First-principles data

r²SCAN+rVV10 gives GeV4Te8 in F-43m a density of states at the Fermi level of 1.04 per eV per atom.